Within r2SCAN with spin–orbit coupling, p-type conduction in HP-Bi2O3 is found to have a thermoelectric power at 600 K and a carrier density of 1e+18 cm⁻³ of 725 μV/K, a thermoelectric power at 600 K and a carrier density of 1e+19 cm⁻³ of 527 μV/K, a thermoelectric power at 600 K and a carrier density of 1e+20 cm⁻³ of 331 μV/K and a thermoelectric power at 600 K and a carrier density of 1e+21 cm⁻³ of 147 μV/K.

P-type conduction in orthorhombic K2SbF5 (Cmcm) was studied in r2SCAN with spin–orbit coupling (remark: The holes are so heavy that they may hop rather than move in bands, which the calculation assumes), where its thermoelectric power at 600 K and a carrier density of 1e+18 cm⁻³ equals 805 μV/K, its thermoelectric power at 600 K and a carrier density of 1e+19 cm⁻³ equals 606 μV/K, its thermoelectric power at 600 K and a carrier density of 1e+20 cm⁻³ equals 408 μV/K and its thermoelectric power at 600 K and a carrier density of 1e+21 cm⁻³ equals 207 μV/K.

Holes in Bi4Ti3O12 (Pc) was studied in r2SCAN with spin–orbit coupling (remark: The holes are so heavy that they may hop rather than move in bands, which the calculation assumes), where its thermoelectric power at 600 K and a carrier density of 1e+18 cm⁻³ equals 769 μV/K, its thermoelectric power at 600 K and a carrier density of 1e+19 cm⁻³ equals 571 μV/K, its thermoelectric power at 600 K and a carrier density of 1e+20 cm⁻³ equals 373 μV/K and its thermoelectric power at 600 K and a carrier density of 1e+21 cm⁻³ equals 175 μV/K.

N-type conduction in rhombohedral KNbO3 (R3m) was studied in HSE06 with spin–orbit coupling, where its thermoelectric power at 600 K and a carrier density of 1e+18 cm⁻³ equals -701 μV/K, its thermoelectric power at 600 K and a carrier density of 1e+19 cm⁻³ equals -503 μV/K, its thermoelectric power at 600 K and a carrier density of 1e+20 cm⁻³ equals -310 μV/K and its thermoelectric power at 600 K and a carrier density of 1e+21 cm⁻³ equals -145 μV/K.

Within r2SCAN with spin–orbit coupling, n-type conduction in tetragonal In2GeTe4 (I-4) (remark: The undoped crystal's own electrons and holes change the coefficient by 10 μV/K or more up to 10¹⁸ per cm³ at 600 K and up to 10¹⁹ at 900 K, and the second set's often at heavier doping and lower temperature too. Those values hang on the gap, and on giving electrons and holes the same relaxation time. r2SCAN usually makes a gap too narrow. HSE06 gives these bands a gap of 0.99 eV) is found to have a thermoelectric power at 600 K and a carrier density of 1e+18 cm⁻³ of -628 μV/K, a thermoelectric power at 600 K and a carrier density of 1e+19 cm⁻³ of -470 μV/K, a thermoelectric power at 600 K and a carrier density of 1e+20 cm⁻³ of -280 μV/K and a thermoelectric power at 600 K and a carrier density of 1e+21 cm⁻³ of -117 μV/K.

Within r2SCAN with spin–orbit coupling, holes in AgAsS2 (R-3) is found to have a thermoelectric power at 600 K and a carrier density of 1e+18 cm⁻³ of 769 μV/K, a thermoelectric power at 600 K and a carrier density of 1e+19 cm⁻³ of 570 μV/K, a thermoelectric power at 600 K and a carrier density of 1e+20 cm⁻³ of 372 μV/K and a thermoelectric power at 600 K and a carrier density of 1e+21 cm⁻³ of 169 μV/K.

N-type conduction in benitoite-type BaSnSi3O9 was studied in r2SCAN with spin–orbit coupling, where its thermoelectric power at 600 K and a carrier density of 1e+18 cm⁻³ equals -498 μV/K, its thermoelectric power at 600 K and a carrier density of 1e+19 cm⁻³ equals -302 μV/K and its thermoelectric power at 600 K and a carrier density of 1e+20 cm⁻³ equals -127 μV/K.

Within r2SCAN with spin–orbit coupling, n-type conduction in trigonal Mg2Ga2S5 (P-3m1) is found to have a thermoelectric power at 600 K and a carrier density of 1e+18 cm⁻³ of -419 μV/K, a thermoelectric power at 600 K and a carrier density of 1e+19 cm⁻³ of -229 μV/K and a thermoelectric power at 600 K and a carrier density of 1e+20 cm⁻³ of -96 μV/K.